DFT results

Li5Al6H4 (R-3m); r2SCAN+rVV10, from the Fermi surface; mean plasma energy ħω_p: 5.67 eV
Na2SrCdSb2 (Pmc21); DFT-HSE06; calculated minimum direct band gap: 0.81 eV
Sc2Mo3GaSi3 (P-1); DFT-r2SCAN; ρ: 6.20 g/cm³; energy above the lowest-energy combination of other phases: 0 meV/atom; atomization energy per atom: 5.31 eV atom⁻¹; density of states at the Fermi energy: 0.47 per eV per atom
YCu2Si2 (I4/mmm); r2SCAN+rVV10; ρ: 5.85 g/cm³; energy above the lowest-energy combination of other phases: -103 meV/atom; atomization energy per atom: 5.09 eV atom⁻¹; density of states at the Fermi energy: 0.23 per eV per atom
BiSbO3 (Pna2_1); DFT-PBEsol; ρ: 7.34 g/cm³
NbSeS2 (P-1); r2SCAN+rVV10; ρ: 4.87 g/cm³; energy above the lowest-energy combination of other phases: 35 meV/atom; atomization energy per atom: 4.79 eV atom⁻¹
NaPdH3 (Pm-3m); DFT-r2SCAN; Allen-Dynes logarithmic average frequency ωln calculated with the r2SCAN functional: 92.5 meV; r2SCAN London penetration depth λL in the clean limit: 33 nm; ξ_clean (r²SCAN): 5052 nm; electron–phonon coupling constant times mean square phonon energy in r2SCAN: 5104 meV²
PdPtGe2Se2 (P21); DFT (LDA); volume: 17.8 Å^3/atom
Hg3ZrTe2Br6 (R-3m); DFT-HSE06; calculated minimum direct band gap: 3.26 eV
Na2LiTl2 (I4/mmm); DFT-PBEsol; electron-phonon resistivity at 300 K: 16.9 μΩ cm
RbLiHfTe3 (P21/m); DFT-r2SCAN; net spin moment: 0.00 μB/atom
Cs2RbBiO4 (Pmmn); r2SCAN+rVV10; formation energy per atom: -1.42 eV atom⁻¹